Simulation summary

Compound; Space group; Theory; Remark; Result
HgZn3Se4; Cm; Stillinger-Weber (force field); -; bulk modulus B 67 GPa
Al6GaAs5Sb2; No. 160; PET-OMat-S (machine-learned potential); -; "Hill-averaged shear modulus G_H 35.05 GPa; isotropic Young's modulus in the Voigt–Reuss–Hill (VRH) scheme 87.69 GPa; elastic stiffness constant C11 108.8 GPa; elastic stiffness constant C12 34.15 GPa; elastic stiffness constant C13 29.65 GPa; elastic stiffness constant C33 124.0 GPa"
Hf3GeO8; No. 115; GGA-PBEsol; doubtful; mean nearest-neighbour distance 1.998 angstrom
strontium tin oxide SrSnO2; No. 11; GGA-PBEsol; -; hole effective mass m_h* harmonically averaged over directions 2.958 m₀